Q: What does r2SCAN on HSE06 geometries give for a vanadium-on-Al substitution in corundum (Al2O3) (charge +1, spin 1/2, about C1 symmetry, nucleus: Al with 6 O at 1.85 to 1.96 Å, 3.28 Å from the atom with the most spin) (remark: the isotropic part lacks core polarization)?
A: The ²⁷Al Fermi contact coupling A_iso is 12.0 MHz and the b(²⁷Al) = (A_∥ − A_iso)/2 is 1.20 MHz.

Task: estimate the r2SCAN on HSE06 geometries result for Fe on Al's site in wurtzite AlN in P63mc (charge +1, spin 2, about C3v symmetry, nucleus: Al with 4 N at 1.88 to 1.94 Å, 3.06 Å from the atom with the most spin, mean of 3 alike) (remark: the isotropic part lacks core polarization).
Answer: ²⁷Al Fermi contact coupling A_iso 2.47 MHz and b(²⁷Al) = (A_∥ − A_iso)/2 0.68 MHz